{"formula": "Si dangling bond (backed by one Ge, one O and one Si) near the interface of HfO₂/SiO₂ on Si₀.₇₅Ge₀.₂₅(001) strained to Si", "case": "0.6 Å into the Si0.75Ge0.25 from interface 1, the upper (001) face of Si0.75Ge0.25 against SiO2, total charge 0, reaction: Si• + H2S → Si-SH + H", "xc": "r²SCAN+rVV10", "remark": "one path at one site in one model; the released atom ends up bonded, not free; not checked against measurements", "reaction energy (final less initial state) [eV]": 0.00}
{"formula": "unsaturated bond on a Si atom bonded to three other Si atoms, close to the interface of SiO₂ on Si(001)", "case": "0.7 Å into the Si from interface 2, total charge 0, reaction: Si• + H2 → Si-H + H", "xc": "RPBE", "remark": "one path at one site in one model; the released atom ends up bonded, not free; an end point may not be fully relaxed; the same calculation in HSE06 missed its lab check", "reaction energy (final less initial state) [eV]": 0.24}
{"formula": "Si dangling bond (Si_2Ge≡Si•) near the interface between nitrided SiO₂ and Si₀.₇₅Ge₀.₂₅(110) strained to the Si lattice", "case": "0.6 Å into the Si0.75Ge0.25 from interface 1, total charge 0, reaction: Si• + H2 → Si-H + H", "xc": "HISS", "remark": "one path at one site in one model; the released atom ends up bonded, not free; an end point may not be fully relaxed; the path dips below its end; the same calculation in HSE06 missed its lab check", "reaction energy (final less initial state) [eV]": 0.38}
{"formula": "near-interface N dangling bond back-bonded to two Ga and one Al for Si₃N₄ on polar Al₀.₂₅Ga₀.₇₅N faces", "case": "0.8 Å into the Al0.25Ga0.75N from interface 2, the N face, (000-1), of Al0.25Ga0.75N against Si3N4, total charge 0, reaction: N• + H2 → N-H + H", "xc": "RPBE", "remark": "one path at one site in one model; the released atom ends up bonded, not free; not checked against measurements", "reaction energy (final less initial state) [eV]": -0.61}